| formula | space group | method | result |
|---|---|---|---|
| NaNiSO$_{4}$F | C2/c, monoclinic | r²SCAN+U | mean phonon frequency ⟨ω⟩ for Na atoms 168 cm^-1; mean phonon frequency ⟨ω⟩ for Ni atoms 221 cm^-1; mean phonon frequency ⟨ω⟩ for S atoms 685 cm^-1; mean phonon frequency ⟨ω⟩ for O atoms 515 cm^-1; mean phonon frequency ⟨ω⟩ for F atoms 338 cm^-1 |
| Zn2Sn2As3P | C2 | r²SCAN+rVV10 | mean phonon frequency ⟨ω⟩ for Zn atoms 149 cm^-1; mean phonon frequency ⟨ω⟩ for Sn atoms 138 cm^-1; mean phonon frequency ⟨ω⟩ for As atoms 177 cm^-1; mean phonon frequency ⟨ω⟩ for P atoms 292 cm^-1 |
| zinc manganese chromium oxide (ZnMnCr$_{2}$O$_{6}$) | R3, rhombohedral | r²SCAN+U | mean phonon frequency ⟨ω⟩ for Zn atoms 179 cm^-1; mean phonon frequency ⟨ω⟩ for Mn atoms 344 cm^-1; mean phonon frequency ⟨ω⟩ for Cr atoms 319 cm^-1; mean phonon frequency ⟨ω⟩ for O atoms 480 cm^-1 |
| Zn$_{2}$MnP$_{2}$O$_{8}$ | P2$_{1}$/c, monoclinic | r²SCAN+U | mean phonon frequency ⟨ω⟩ for Zn atoms 181 cm^-1; mean phonon frequency ⟨ω⟩ for Mn atoms 183 cm^-1; mean phonon frequency ⟨ω⟩ for P atoms 642 cm^-1; mean phonon frequency ⟨ω⟩ for O atoms 507 cm^-1 |
| AgCuHgGeS4 | I-4 | r2SCAN meta-GGA | DOS-weighted average phonon frequency ω$_{av}$ 182 cm^-1; first-moment Debye temperature 349 K; width of the widest forbidden frequency range between phonon bands 43 cm^-1; zero-point vibrational energy 33.8 meV/atom; c$_{v}$ at 298 K 0.320 kJ/(kg K) |
| CrV4S8 | P63/mmc | r2SCAN meta-GGA | mean phonon frequency ⟨ω⟩ for Cr atoms 225 cm^-1; mean phonon frequency ⟨ω⟩ for V atoms 275 cm^-1; mean phonon frequency ⟨ω⟩ for S atoms 294 cm^-1 |
| aluminum monoxycarbide | R$\bar{3}$m, rhombohedral | r2SCAN meta-GGA | mean phonon frequency ⟨ω⟩ for Al atoms 383 cm^-1; mean phonon frequency ⟨ω⟩ for C atoms 669 cm^-1; mean phonon frequency ⟨ω⟩ for O atoms 457 cm^-1 |
| TlAcI | R-3m | r²SCAN+rVV10 | mean phonon frequency ⟨ω⟩ for Tl atoms 84 cm^-1; mean phonon frequency ⟨ω⟩ for Ac atoms 76 cm^-1; mean phonon frequency ⟨ω⟩ for I atoms 68 cm^-1 |